First-principles data

| crystal | space group | functional | mean atomic volume [Å3/atom] |
|---|---|---|---|
| Na2HfF6 | P21/c | DFT (r2SCAN) | 12.7 |